DFT results

1. HfZrRuRh (space group F-43m, #216), (110) slab, 9.1 Å film: MACE-MPA-0 (machine-learned potential) γ_surf 1.60 J/m2
2. Co2Ni (space group I4/mmm), (100) surface, 6.1 Å film: DFT-PBEsol γ_surf 2.83 J/m2
3. zinc bromide (space group I-42d, #122), (110) slab, 10.2 Å film: DFT-PBEsol γ_surf 0.23 J/m2
4. TaNbGe (space group Pnma, #62), (001) slab, 4.2 Å film: r2SCAN+SOC γ_surf 2.28 J/m2